Computed values

Sr2GaGeN (space group P21/m), O on N's site
functional: r2SCAN with HSE06 band edges
(+/0) defect level above the top of the valence band: 0.47 eV
(+/0) defect level below the bottom of the conduction band: 0.02 eV

bixbyite In2O3, magnesium-magnesium pair (Mg_In–Mg_In)
functional: PBE0
(0/2-) defect level above the top of the valence band: 2.05 eV

tetragonal MgGeN2 (space group I-42d, tetragonal), antisite germanium on the nitrogen sublattice
functional: DFT-HSE06
(3+/+) defect level above the top of the valence band: 0.96 eV
(3+/+) defect level below the bottom of the conduction band: 3.00 eV
(+/0) defect level above the top of the valence band: 1.54 eV
(+/0) defect level below the bottom of the conduction band: 2.42 eV
(0/-) defect level above the top of the valence band: 2.74 eV
(0/-) defect level below the bottom of the conduction band: 1.22 eV

trigonal AlYTeO6 (space group P-31c, trigonal), substitutional nitrogen impurity at the oxygen site
functional: r2SCAN with HSE06 band edges
remark: further charges may be stable
(3+/2+) defect level above the top of the valence band: 0.74 eV
(3+/2+) defect level below the bottom of the conduction band: 4.89 eV
(2+/0) defect level above the top of the valence band: 1.16 eV
(2+/0) defect level below the bottom of the conduction band: 4.47 eV
(0/-) defect level above the top of the valence band: 3.05 eV
(0/-) defect level below the bottom of the conduction band: 2.59 eV

monoclinic HgMg2Te3 (space group Cc, monoclinic), tellurium vacancy, 4a position with (x, y, z) = (0.37, 0.09, 0.12)
functional: DFT-HSE06
remark: further charges may be stable
(2+/0) defect level above the top of the valence band: 1.05 eV
(2+/0) defect level below the bottom of the conduction band: 1.02 eV

monoclinic Pd2BaS4 (space group P21/m, monoclinic), interstitial hydrogen atom
functional: r2SCAN with HSE06 band edges
remark: further charges may be stable
(+/-) defect level above the top of the valence band: 1.27 eV
(+/-) defect level below the bottom of the conduction band: 0.52 eV

orthorhombic KF·2H2O (space group Pmc21, orthorhombic), potassium vacancy
functional: DD-RSH-CAM
remark: further charges may be stable
(0/-) defect level above the top of the valence band: 4.51 eV
(0/-) defect level below the bottom of the conduction band: 7.09 eV

β-Ga2O3 (space group C2/m), C on O's site next to interstitial Ga
functional: DFT-HSE06
remark: at or just beyond a band edge in HSE06
(+/-) defect level above the top of the valence band: 4.54 eV
(+/-) defect level below the bottom of the conduction band: -0.35 eV

triclinic Ge4SeS3 (space group P-1, triclinic), selenium vacancy
functional: r2SCAN+rVV10 with HSE06 band edges
remark: further charges may be stable
(2+/0) defect level above the top of the valence band: 0.43 eV
(2+/0) defect level below the bottom of the conduction band: 1.20 eV
(0/-) defect level above the top of the valence band: 1.05 eV
(0/-) defect level below the bottom of the conduction band: 0.58 eV
(-/2-) defect level above the top of the valence band: 1.09 eV
(-/2-) defect level below the bottom of the conduction band: 0.54 eV

AsSF (space group P21/m), N on S's site
functional: r2SCAN+rVV10 with HSE06 band edges
remark: further charges may be stable
(0/-) defect level above the top of the valence band: 1.57 eV
(0/-) defect level below the bottom of the conduction band: 1.88 eV

monoclinic HfO2 (space group P21/c), Mg on Hf's site next to interstitial Cu
functional: PBE0
(2+/+) defect level above the top of the valence band: 0.61 eV
(+/0) defect level above the top of the valence band: 1.50 eV
(0/-) defect level above the top of the valence band: 3.53 eV
(-/3-) defect level above the top of the valence band: 5.73 eV

Li8PbO6 (space group R-3), Sb on Pb's site
functional: DD-RSH-CAM
remark: further charges may be stable
(+/-) defect level above the top of the valence band: 4.82 eV
(+/-) defect level below the bottom of the conduction band: 1.03 eV

tetragonal ZrO2 (space group P42/nmc, tetragonal), interstitial palladium atom
functional: DFT-HSE06
remark: further charges may be stable
(4+/2+) defect level above the top of the valence band: 1.98 eV
(4+/2+) defect level below the bottom of the conduction band: 3.73 eV
(2+/+) defect level above the top of the valence band: 2.96 eV
(2+/+) defect level below the bottom of the conduction band: 2.76 eV
(+/0) defect level above the top of the valence band: 3.27 eV
(+/0) defect level below the bottom of the conduction band: 2.45 eV

monoclinic ZnGaInO4 (space group P2/m, monoclinic), nitrogen-tin pair (N_O–Sn_In), atomically ordered alloy
functional: DFT-r2SCAN
remark: N_O–Sn_In(+5) may not be converged
(5+/+) defect level above the top of the valence band: -0.20 eV

tetragonal AlGaSb2 (space group I-42d, tetragonal), substitutional silicon impurity at the gallium site
functional: DFT-HSE06
(+/0) defect level above the top of the valence band: 1.38 eV
(+/0) defect level below the bottom of the conduction band: 0.04 eV
(0/-) defect level above the top of the valence band: 1.39 eV
(0/-) defect level below the bottom of the conduction band: 0.03 eV

orthorhombic ScCuBaTe2Se (space group Cmcm, orthorhombic), substitutional potassium impurity at the barium site
functional: DFT-HSE06
(0/-) defect level above the top of the valence band: 0.01 eV
(0/-) defect level below the bottom of the conduction band: 1.00 eV

monoclinic Sr4O4Se3 (space group Pm, monoclinic), oxygen vacancy, 1a position with (x, y, z) = (0.88, 0, 0.59)
functional: DFT-HSE06
(+/0) defect level above the top of the valence band: 0.39 eV
(+/0) defect level below the bottom of the conduction band: 2.96 eV
(0/2-) defect level above the top of the valence band: 2.18 eV
(0/2-) defect level below the bottom of the conduction band: 1.17 eV
(2-/4-) defect level above the top of the valence band: 2.29 eV
(2-/4-) defect level below the bottom of the conduction band: 1.06 eV

layered hexagonal MoMgN2, molybdenum self-interstitial
functional: DFT-HSE06
(+/0) defect level above the top of the valence band: 0.67 eV
(+/0) defect level below the bottom of the conduction band: 0.57 eV

triclinic RbZn2HP2O8 (space group P-1, triclinic), zinc self-interstitial
functional: DD-RSH-CAM
remark: further charges may be stable
(2+/0) defect level above the top of the valence band: 5.27 eV
(2+/0) defect level below the bottom of the conduction band: 3.88 eV

Mg3CdTe4 (space group P-4m2), Al on Mg's site, site 2f at 0.5 0.5 0.25
functional: DD-RSH-CAM
(+/-) defect level above the top of the valence band: 2.88 eV
(+/-) defect level below the bottom of the conduction band: 0.51 eV

2H-AlCuO2, copper vacancy
functional: r2SCAN with HSE06 band edges
(0/-) defect level above the top of the valence band: 0.17 eV
(0/-) defect level below the bottom of the conduction band: 3.33 eV

orthorhombic Cs2Te3 (space group Cmc21, orthorhombic), substitutional antimony impurity at the tellurium site, 4a position with (x, y, z) = (0, 0.28, 0.65)
functional: DD-RSH-CAM
(+/0) defect level above the top of the valence band: 0.31 eV
(+/0) defect level below the bottom of the conduction band: 1.11 eV
(0/-) defect level above the top of the valence band: 1.33 eV
(0/-) defect level below the bottom of the conduction band: 0.09 eV

monoclinic Al2InP3 (space group Cc, monoclinic), substitutional cobalt impurity at the indium site
functional: r2SCAN with HSE06 band edges
(+/0) defect level above the top of the valence band: 0.31 eV
(+/0) defect level below the bottom of the conduction band: 2.01 eV
(0/-) defect level above the top of the valence band: 0.75 eV
(0/-) defect level below the bottom of the conduction band: 1.57 eV

orthorhombic AlYSr2Te5 (space group Cmc21, orthorhombic), substitutional magnesium impurity at the aluminum site
functional: DFT-HSE06
remark: further charges may be stable
(+/-) defect level above the top of the valence band: 0.19 eV
(+/-) defect level below the bottom of the conduction band: 1.57 eV